{"formula": "NbCuO₃", "sg": "P2₁/c", "case": "at a temperature of 300 K", "xc": "r2SCAN", "lattice thermal conductivity [W m-1 K-1]": 3.3, "phonon thermal conductivity of the isotopically pure crystal [W m-1 K-1]": 3.3, "κ_lat (grain size 100 nm) [W m-1 K-1]": 2.9, "lattice component of thermal diffusivity [mm²/s]": 1.1, "heat capacity at constant volume (Cv) [MJ/(m³ K)]": 3.00, "heat-capacity-weighted phonon–phonon linewidth in per cent of frequency": 3.7}
{"formula": "normal spinel magnesium orthotitanate", "sg": "Fd3̄m", "case": "at a temperature of 300 K", "xc": "r2SCAN", "lattice thermal conductivity [W m-1 K-1]": 28, "phonon thermal conductivity of the isotopically pure crystal [W m-1 K-1]": 29, "κ_lat (grain size 100 nm) [W m-1 K-1]": 15, "lattice component of thermal diffusivity [mm²/s]": 9.9, "heat capacity at constant volume (Cv) [MJ/(m³ K)]": 2.86, "heat-capacity-weighted phonon–phonon linewidth in per cent of frequency": 0.91}
{"formula": "Eu₂SmLiO₄", "sg": "Pnma", "case": "at a temperature of 600 K", "xc": "r2SCAN", "lattice thermal conductivity [W m-1 K-1]": 1.5, "phonon thermal conductivity of the isotopically pure crystal [W m-1 K-1]": 1.6, "κ_lat (grain size 100 nm) [W m-1 K-1]": 1.4, "lattice component of thermal diffusivity [mm²/s]": 0.56, "heat capacity at constant volume (Cv) [MJ/(m³ K)]": 2.78, "heat-capacity-weighted phonon–phonon linewidth in per cent of frequency": 7.2}
{"formula": "SnSrSi₃O₉", "sg": "P6̄c2", "case": "at a temperature of 300 K", "xc": "r2SCAN", "a-axis lattice thermal conductivity [W m-1 K-1]": 3.2, "κph ∥ b [W m-1 K-1]": 3.2, "κL,c [W m-1 K-1]": 4.9}
{"formula": "LiScP₂O₇ (lithium scandium pyrophosphate)", "sg": "P2₁", "case": "at a temperature of 600 K", "xc": "r2SCAN", "a-axis lattice thermal conductivity [W m-1 K-1]": 1.9, "κph ∥ b [W m-1 K-1]": 1.9, "κL,c [W m-1 K-1]": 2.0}
{"formula": "Al2Se3", "sg": "Cc", "case": "at 600 K", "xc": "r2SCAN", "lattice thermal conductivity [W m-1 K-1]": 2.4, "phonon thermal conductivity of the isotopically pure crystal [W m-1 K-1]": 2.5, "κ_lat (grain size 100 nm) [W m-1 K-1]": 1.6, "lattice component of thermal diffusivity [mm²/s]": 1.5, "heat capacity at constant volume (Cv) [MJ/(m³ K)]": 1.59, "heat-capacity-weighted phonon–phonon linewidth in per cent of frequency": 2.3}
{"formula": "perovskite sodium antimonate", "case": "at a temperature of 300 K", "xc": "r2SCAN", "lattice thermal conductivity [W m-1 K-1]": 8.3, "phonon thermal conductivity of the isotopically pure crystal [W m-1 K-1]": 8.4, "κ_lat (grain size 100 nm) [W m-1 K-1]": 6.0, "lattice component of thermal diffusivity [mm²/s]": 2.9, "heat capacity at constant volume (Cv) [MJ/(m³ K)]": 2.84, "heat-capacity-weighted phonon–phonon linewidth in per cent of frequency": 1.5}
{"formula": "CuSe₂Br", "sg": "P2₁/c", "case": "at a temperature of 300 K", "xc": "r²SCAN+rVV10", "a-axis lattice thermal conductivity [W m-1 K-1]": 1.5, "κph ∥ b [W m-1 K-1]": 1.2, "κL,c [W m-1 K-1]": 0.68}
{"formula": "MnCrP₂O₈", "sg": "P2₁/m", "case": "at a temperature of 300 K", "xc": "r²SCAN+U", "lattice thermal conductivity [W m-1 K-1]": 10, "phonon thermal conductivity of the isotopically pure crystal [W m-1 K-1]": 10, "κ_lat (grain size 100 nm) [W m-1 K-1]": 6.0, "lattice component of thermal diffusivity [mm²/s]": 4.3, "heat capacity at constant volume (Cv) [MJ/(m³ K)]": 2.41, "heat-capacity-weighted phonon–phonon linewidth in per cent of frequency": 1.3}
{"formula": "Zn₃Se₂S", "sg": "Cc", "case": "at a temperature of 600 K", "xc": "r2SCAN", "lattice thermal conductivity [W m-1 K-1]": 6.5, "phonon thermal conductivity of the isotopically pure crystal [W m-1 K-1]": 6.6, "κ_lat (grain size 100 nm) [W m-1 K-1]": 3.4, "lattice component of thermal diffusivity [mm²/s]": 3.4, "heat capacity at constant volume (Cv) [MJ/(m³ K)]": 1.88, "heat-capacity-weighted phonon–phonon linewidth in per cent of frequency": 3.2}
{"formula": "L12 AgCu₃", "sg": "Pm3̄m", "case": "at a temperature of 600 K", "xc": "r2SCAN", "remark": "metallic, and in good metals electrons carry most of the heat; by r2SCAN, their part is 290 W/(m K) at 300 K; the lattice part leaves out scattering by electrons, so may be too high", "lattice thermal conductivity [W m-1 K-1]": 1.9, "phonon thermal conductivity of the isotopically pure crystal [W m-1 K-1]": 1.9, "κ_lat (grain size 100 nm) [W m-1 K-1]": 1.7, "lattice component of thermal diffusivity [mm²/s]": 0.59, "heat capacity at constant volume (Cv) [MJ/(m³ K)]": 3.16, "heat-capacity-weighted phonon–phonon linewidth in per cent of frequency": 7.9}
{"formula": "Zr₂FeS₄", "sg": "Cm", "case": "at a temperature of 600 K", "xc": "r2SCAN", "lattice thermal conductivity [W m-1 K-1]": 5.3, "phonon thermal conductivity of the isotopically pure crystal [W m-1 K-1]": 5.3, "κ_lat (grain size 100 nm) [W m-1 K-1]": 3.4, "lattice component of thermal diffusivity [mm²/s]": 2.6, "heat capacity at constant volume (Cv) [MJ/(m³ K)]": 2.02, "heat-capacity-weighted phonon–phonon linewidth in per cent of frequency": 2.3}